DFT-PBE run on HoReB2 in Pnma finished: density = 12.30 g/cm³, energy above competing phases = -10 meV/atom, states at Fermi level = 0.14 per eV per atom